DFT results

Within ωB97M-V//ωB97X-D3(BJ), ion-pair production in the gas phase (e + TiClBr → TiBr⁺ + Cl⁻ + e) (remark: not checked against measurements) is found to have a thermodynamic threshold energy at 0 K of 8.33 eV.

ion-pair production in the gas phase (e + CFClI2 → CClI2⁺ + F⁻ + e) was studied in B2GP-PLYP-D3(BJ)//ωB97X-D3(BJ) (remark: not checked against measurements), where its thermodynamic threshold energy at 0 K equals 8.39 eV.

Within CCSD(T)//ωB97X-D3(BJ), the gas-phase fragmentation of SiH3(NSi2H6) into separated NSi2H6⁺ (isomerized) and SiH3⁻ ions by inelastic electron scattering (remark: not checked against measurements) is found to have a thermodynamic threshold energy at 0 K of 9.08 eV.

Within PBE0-D3(BJ)//ωB97X-D3(BJ), the gas-phase DEA reaction SiOFBr + e⁻ → SiFBr + O⁻ (remark: not checked against measurements) is found to have a thermodynamic threshold energy at 0 K of 3.90 eV.